| Compound | Case | Functional | Remark | Result |
|---|---|---|---|---|
| amorphous In-Ga-Zn-O (In:Ga:Zn = 10:1:1) | O atom (bonded to 3 In and 1 Zn; 2.86 Å from the defect) at an O vacancy with one H 3.6 Å away (charge -1; as H on metal; the missing O was bonded to 3 In and 1 Zn; the metals nearest to the vacant site are In at 1.7 Å, In at 2.0 Å, In at 2.3 Å, In at 3.5 Å and In at 3.9 Å) | r2SCAN meta-GGA | such values missed their lab check; a learned potential made the glass; it may ionize in a larger cell; metals trap two of the electrons, and in HSE06 such forms are almost never as stable as charge +1 | NQCC C_Q for ¹⁷O 2.14 MHz; ηQ 0.89 |
| non-crystalline In-Zn oxide of metal composition In:Zn = 5:1 | O atom (bonded to 3 In at 2.10 to 2.13 Å), pristine, quenched model 6 | r2SCAN with semicore states | such values missed their lab check; a learned potential made the glass | NQCC C_Q for ¹⁷O 4.27 MHz |